{"formula": "O interstitial in amorphous In2O3", "case": "Fermi level at the conduction band minimum, against ½O2", "xc": "HISS", "remark": "a learned potential made the glass; not checked against measurements, and a related check on crystals missed", "standard deviation of the formation energy over sites, charge state -2 [eV]": 0.43}